CClF3 in Cmc21, at 4.5 GPa by rVV10 => computed Eg 6.3 eV
Ti2Re2S3Te5 in P3m1 by HSE06 => computed Eg 0.0 eV
Nb2MoO8 in Cmm2, at 7.5 GPa by PBEsol => computed Eg 1.3 eV
C18H10F2N2 in P21/c by HISS => computed Eg 3.2 eV
Pt5Ga3 in Pbam, -3% uniaxial strain along [001], other dimensions held by r2SCAN+SOC => computed Eg 0.0 eV
InAlO2 in Cm by LAK => computed Eg 1.1 eV
Sc2AsTe in R-3m by LDA => computed Eg 0.0 eV
Fe2ZnAl in I4/mmm, spins alternating (110) planes by HSE06 => computed Eg 0.0 eV
SrRuFeO6 in P-31c, -4.5% biaxial strain in the (0001) plane, other dimensions held by HSE06 => computed Eg 1.8 eV
CuIn2Bi in R3m, -1.2% biaxial strain in the (0001) plane by HSE06 => computed Eg 0.0 eV
RhFe7 in Fm-3m by HSE06 => computed Eg 0.0 eV
TeSeO4 in Ima2, -1.5% biaxial strain in the (100) plane by HSE06 => computed Eg 4.0 eV
Co4NiVS8 in R3m, +3% biaxial strain in the (0001) plane, other dimensions held by HSE06 (remark: doubtful) => computed Eg 0.7 eV
NaTiSe4 in P21/c, +1% biaxial strain in the (010) plane by HSE06 => computed Eg 1.8 eV
Ti2NiF9 in P-3m1 by r2SCAN => computed Eg 0.0 eV
BeSe in P63/mmc, at 8 GPa by GW (G0W0 from r2SCAN) => computed Eg 1.0 eV [observed: BeSe (adamantine, F-43m) at ambient pressure: band gap 4.3 eV (300 K)]
W2ReS3Se3 in Cm by rVV10 => computed Eg 0.0 eV
Mo4TiSe8Te2 in P3m1, on the lattice of Hf4TiSe8Te2 by HSE06 => computed Eg 0.0 eV
Ta2W2Co in I4/mmm, on the lattice of Ta2W2Ru by r2SCAN+rVV10 => computed Eg 0.0 eV
GeSi2O6 in C222, -0.8% biaxial strain in the (001) plane by HSE06@PBE => computed Eg 6.7 eV
C5H5BrNO4Re in P-1 by CAM-B3LYP => computed Eg 7.2 eV
SbRhF6 in R-3 by TPSSh => computed Eg 2.7 eV
ScSe3 in Cmcm by mBEEF => computed Eg 0.0 eV
Mo3Pt12Al in P4/mmm by HSE06 => computed Eg 0.0 eV